CuAuTe2Se2 (No. 13) by r²SCAN → plasma energy ħω_p 0.42 eV, root mean square (RMS) electron velocity on the Fermi surface 2.49 ×10⁵ m/s, product of resistivity and mean free path 741 ×10⁻¹⁶ Ω m², lowest plasma frequency ω_p 0.29 eV, ħω_p (max) 0.51 eV, ρλ along the most favorable axis 534 ×10⁻¹⁶ Ω m²
Y12MgFe6 (Im-3) by r²SCAN → plasma energy ħω_p 1.75 eV, root mean square (RMS) electron velocity on the Fermi surface 1.77 ×10⁵ m/s, product of resistivity and mean free path 30.0 ×10⁻¹⁶ Ω m², current spin polarisation P 3 %
Pt3AuBe2 (P4/mmm) by r²SCAN → plasma energy ħω_p 6.51 eV, root mean square (RMS) electron velocity on the Fermi surface 9.14 ×10⁵ m/s, product of resistivity and mean free path 11.6 ×10⁻¹⁶ Ω m², lowest plasma frequency ω_p 5.52 eV, ħω_p (max) 6.95 eV, ρλ along the most favorable axis 10.5 ×10⁻¹⁶ Ω m²
Pr2Zn5Sn (Cmcm) by r²SCAN → plasma energy ħω_p 2.93 eV, root mean square (RMS) electron velocity on the Fermi surface 4.03 ×10⁵ m/s, product of resistivity and mean free path 26.2 ×10⁻¹⁶ Ω m², lowest plasma frequency ω_p 1.89 eV, ħω_p (max) 3.78 eV, ρλ along the most favorable axis 15.9 ×10⁻¹⁶ Ω m²
Zr-Rh-Pt compound Zr4Rh3Pt (No. 6) by r²SCAN → plasma energy ħω_p 3.10 eV, root mean square (RMS) electron velocity on the Fermi surface 2.95 ×10⁵ m/s, product of resistivity and mean free path 16.5 ×10⁻¹⁶ Ω m², lowest plasma frequency ω_p 2.87 eV, ħω_p (max) 3.30 eV, ρλ along the most favorable axis 15.1 ×10⁻¹⁶ Ω m²
dysprosium indium germanide Dy2InGe2 (No. 127) by r²SCAN → plasma energy ħω_p 3.74 eV, root mean square (RMS) electron velocity on the Fermi surface 5.37 ×10⁵ m/s, product of resistivity and mean free path 19.6 ×10⁻¹⁶ Ω m², lowest plasma frequency ω_p 3.60 eV, ħω_p (max) 4.01 eV, ρλ along the most favorable axis 16.4 ×10⁻¹⁶ Ω m²
Sc2RhGeSi (No. 12) by r²SCAN → plasma energy ħω_p 2.56 eV, root mean square (RMS) electron velocity on the Fermi surface 3.00 ×10⁵ m/s, product of resistivity and mean free path 23.9 ×10⁻¹⁶ Ω m², lowest plasma frequency ω_p 2.13 eV, ħω_p (max) 2.78 eV, ρλ along the most favorable axis 20.3 ×10⁻¹⁶ Ω m²
scandium zinc silicide Sc3Zn2Si3 (No. 63) by r²SCAN → plasma energy ħω_p 2.78 eV, root mean square (RMS) electron velocity on the Fermi surface 3.28 ×10⁵ m/s, product of resistivity and mean free path 22.6 ×10⁻¹⁶ Ω m², lowest plasma frequency ω_p 2.64 eV, ħω_p (max) 3.03 eV, ρλ along the most favorable axis 19.0 ×10⁻¹⁶ Ω m²
Zr-Ti-In compound Zr2Ti2In3 (No. 65) by r²SCAN → plasma energy ħω_p 2.61 eV, root mean square (RMS) electron velocity on the Fermi surface 3.32 ×10⁵ m/s, product of resistivity and mean free path 26.0 ×10⁻¹⁶ Ω m², lowest plasma frequency ω_p 1.72 eV, ħω_p (max) 2.99 eV, ρλ along the most favorable axis 18.5 ×10⁻¹⁶ Ω m²
hafnium iridium nitride Hf3IrN (No. 63) by r²SCAN → plasma energy ħω_p 2.87 eV, root mean square (RMS) electron velocity on the Fermi surface 3.69 ×10⁵ m/s, product of resistivity and mean free path 23.3 ×10⁻¹⁶ Ω m², lowest plasma frequency ω_p 2.21 eV, ħω_p (max) 3.21 eV, ρλ along the most favorable axis 18.6 ×10⁻¹⁶ Ω m²
Sr2MgIr2Ga (Ibam) by r²SCAN → plasma energy ħω_p 2.75 eV, root mean square (RMS) electron velocity on the Fermi surface 5.27 ×10⁵ m/s, product of resistivity and mean free path 38.3 ×10⁻¹⁶ Ω m², lowest plasma frequency ω_p 1.52 eV, ħω_p (max) 3.38 eV, ρλ along the most favorable axis 27.1 ×10⁻¹⁶ Ω m²
Zr-Ga-Al compound ZrGa3Al2 (No. 65) by r²SCAN → plasma energy ħω_p 5.46 eV, root mean square (RMS) electron velocity on the Fermi surface 6.97 ×10⁵ m/s, product of resistivity and mean free path 12.5 ×10⁻¹⁶ Ω m², lowest plasma frequency ω_p 4.92 eV, ħω_p (max) 5.99 eV, ρλ along the most favorable axis 9.75 ×10⁻¹⁶ Ω m²
Pd-Bi compound Pd5Bi2 (No. 12) by r²SCAN → plasma energy ħω_p 3.76 eV, root mean square (RMS) electron velocity on the Fermi surface 5.07 ×10⁵ m/s, product of resistivity and mean free path 19.2 ×10⁻¹⁶ Ω m², lowest plasma frequency ω_p 2.95 eV, ħω_p (max) 4.49 eV, ρλ along the most favorable axis 14.5 ×10⁻¹⁶ Ω m²
nickel manganese sulfide NiMn2S4 (No. 227) by r²SCAN → plasma energy ħω_p 2.51 eV, root mean square (RMS) electron velocity on the Fermi surface 3.50 ×10⁵ m/s, product of resistivity and mean free path 30.0 ×10⁻¹⁶ Ω m², current spin polarisation P 100 %
hafnium(III) chloride (No. 193) by r2SCAN+rVV10 → plasma energy ħω_p 3.16 eV, root mean square (RMS) electron velocity on the Fermi surface 7.16 ×10⁵ m/s, product of resistivity and mean free path 58.6 ×10⁻¹⁶ Ω m², lowest plasma frequency ω_p 0.36 eV, ħω_p (max) 5.44 eV, ρλ along the most favorable axis 21.7 ×10⁻¹⁶ Ω m²
barium rhodium phosphide Ba5RhP (No. 11) by r2SCAN+rVV10 → plasma energy ħω_p 1.01 eV, root mean square (RMS) electron velocity on the Fermi surface 2.09 ×10⁵ m/s, product of resistivity and mean free path 107 ×10⁻¹⁶ Ω m², lowest plasma frequency ω_p 0.32 eV, ħω_p (max) 1.25 eV, ρλ along the most favorable axis 69.0 ×10⁻¹⁶ Ω m²
Ru-Rh compound Ru5Rh4 (No. 139) by r²SCAN → plasma energy ħω_p 6.22 eV, root mean square (RMS) electron velocity on the Fermi surface 4.64 ×10⁵ m/s, product of resistivity and mean free path 6.63 ×10⁻¹⁶ Ω m², lowest plasma frequency ω_p 5.90 eV, ħω_p (max) 6.81 eV, ρλ along the most favorable axis 5.59 ×10⁻¹⁶ Ω m²
Sr2Cu12Zn5 (R-3m) by r²SCAN → plasma energy ħω_p 5.01 eV, root mean square (RMS) electron velocity on the Fermi surface 6.20 ×10⁵ m/s, product of resistivity and mean free path 12.9 ×10⁻¹⁶ Ω m², lowest plasma frequency ω_p 4.79 eV, ħω_p (max) 5.42 eV, ρλ along the most favorable axis 11.3 ×10⁻¹⁶ Ω m²
Y2Co5Zn5 (Pmmm) by r²SCAN → plasma energy ħω_p 3.99 eV, root mean square (RMS) electron velocity on the Fermi surface 4.28 ×10⁵ m/s, product of resistivity and mean free path 15.6 ×10⁻¹⁶ Ω m², lowest plasma frequency ω_p 2.97 eV, ħω_p (max) 5.16 eV, ρλ along the most favorable axis 10.6 ×10⁻¹⁶ Ω m²
hafnium palladium silicide Hf3Pd2Si3 (No. 63) by r²SCAN → plasma energy ħω_p 3.27 eV, root mean square (RMS) electron velocity on the Fermi surface 4.43 ×10⁵ m/s, product of resistivity and mean free path 21.7 ×10⁻¹⁶ Ω m², lowest plasma frequency ω_p 2.65 eV, ħω_p (max) 3.96 eV, ρλ along the most favorable axis 15.7 ×10⁻¹⁶ Ω m²
chromium oxide Cr5O9 (No. 2) by r2SCAN+U → plasma energy ħω_p 0.98 eV, root mean square (RMS) electron velocity on the Fermi surface 1.17 ×10⁵ m/s, product of resistivity and mean free path 64.0 ×10⁻¹⁶ Ω m², lowest plasma frequency ω_p 0.71 eV, ħω_p (max) 1.21 eV, ρλ along the most favorable axis 43.5 ×10⁻¹⁶ Ω m²
Li-Mg-Pd-Al compound LiMgPd2Al2 (No. 164) by r²SCAN → plasma energy ħω_p 5.96 eV, root mean square (RMS) electron velocity on the Fermi surface 9.13 ×10⁵ m/s, product of resistivity and mean free path 13.1 ×10⁻¹⁶ Ω m², lowest plasma frequency ω_p 5.72 eV, ħω_p (max) 6.08 eV, ρλ along the most favorable axis 12.8 ×10⁻¹⁶ Ω m²
Y-Ni-Cu compound Y3Ni7Cu2 (No. 166) by r²SCAN → plasma energy ħω_p 2.66 eV, root mean square (RMS) electron velocity on the Fermi surface 2.43 ×10⁵ m/s, product of resistivity and mean free path 18.0 ×10⁻¹⁶ Ω m², lowest plasma frequency ω_p 2.61 eV, ħω_p (max) 2.74 eV, ρλ along the most favorable axis 16.8 ×10⁻¹⁶ Ω m²
Au-Al-Bi compound Au8Al2Bi (No. 12) by r²SCAN → plasma energy ħω_p 5.27 eV, root mean square (RMS) electron velocity on the Fermi surface 8.50 ×10⁵ m/s, product of resistivity and mean free path 16.1 ×10⁻¹⁶ Ω m², lowest plasma frequency ω_p 5.08 eV, ħω_p (max) 5.58 eV, ρλ along the most favorable axis 15.0 ×10⁻¹⁶ Ω m²
La2Pd3AgSi4 (P-4m2) by r²SCAN → plasma energy ħω_p 4.78 eV, root mean square (RMS) electron velocity on the Fermi surface 6.59 ×10⁵ m/s, product of resistivity and mean free path 14.4 ×10⁻¹⁶ Ω m², lowest plasma frequency ω_p 3.69 eV, ħω_p (max) 5.23 eV, ρλ along the most favorable axis 12.0 ×10⁻¹⁶ Ω m²
YMnIrSi2 (I-4m2) by r²SCAN → plasma energy ħω_p 2.44 eV, root mean square (RMS) electron velocity on the Fermi surface 3.45 ×10⁵ m/s, product of resistivity and mean free path 30.9 ×10⁻¹⁶ Ω m², lowest plasma frequency ω_p 2.40 eV, ħω_p (max) 2.47 eV, ρλ along the most favorable axis 29.9 ×10⁻¹⁶ Ω m²
potassium plutonium zirconium telluride K2PuZrTe4 (No. 10) by r2SCAN+rVV10 → plasma energy ħω_p 1.35 eV, root mean square (RMS) electron velocity on the Fermi surface 2.20 ×10⁵ m/s, product of resistivity and mean free path 64.5 ×10⁻¹⁶ Ω m², lowest plasma frequency ω_p 0.07 eV, ħω_p (max) 1.69 eV, ρλ along the most favorable axis 40.1 ×10⁻¹⁶ Ω m²
cesium silver iodide Cs3Ag2I7 (No. 139) by r2SCAN+rVV10 → plasma energy ħω_p 2.19 eV, root mean square (RMS) electron velocity on the Fermi surface 5.87 ×10⁵ m/s, product of resistivity and mean free path 61.5 ×10⁻¹⁶ Ω m², lowest plasma frequency ω_p 0.33 eV, ħω_p (max) 2.67 eV, ρλ along the most favorable axis 41.4 ×10⁻¹⁶ Ω m²
La2Ni7Ga12 (P-6) by r²SCAN → plasma energy ħω_p 3.16 eV, root mean square (RMS) electron velocity on the Fermi surface 4.69 ×10⁵ m/s, product of resistivity and mean free path 24.0 ×10⁻¹⁶ Ω m², lowest plasma frequency ω_p 1.91 eV, ħω_p (max) 4.76 eV, ρλ along the most favorable axis 11.1 ×10⁻¹⁶ Ω m²
Ca-Rh-Zn compound CaRhZn11 (No. 12) by r²SCAN → plasma energy ħω_p 4.99 eV, root mean square (RMS) electron velocity on the Fermi surface 6.17 ×10⁵ m/s, product of resistivity and mean free path 13.4 ×10⁻¹⁶ Ω m², lowest plasma frequency ω_p 4.21 eV, ħω_p (max) 5.65 eV, ρλ along the most favorable axis 11.2 ×10⁻¹⁶ Ω m²
indium titanium sulfide InTiS2 (No. 166) by r²SCAN → plasma energy ħω_p 4.46 eV, root mean square (RMS) electron velocity on the Fermi surface 5.51 ×10⁵ m/s, product of resistivity and mean free path 15.5 ×10⁻¹⁶ Ω m², lowest plasma frequency ω_p 2.25 eV, ħω_p (max) 5.23 eV, ρλ along the most favorable axis 11.8 ×10⁻¹⁶ Ω m²
Sr2Au6Zn3 (R-3c) by r²SCAN → plasma energy ħω_p 4.38 eV, root mean square (RMS) electron velocity on the Fermi surface 6.68 ×10⁵ m/s, product of resistivity and mean free path 18.2 ×10⁻¹⁶ Ω m², lowest plasma frequency ω_p 4.28 eV, ħω_p (max) 4.58 eV, ρλ along the most favorable axis 17.1 ×10⁻¹⁶ Ω m²